Calculations on trigonal Ge5C [P3m1, no. 156] with GFN1-xTB (tight binding) (remark: without LO-TO splitting) yield a highest Γ-point phonon frequency of 515 1/cm.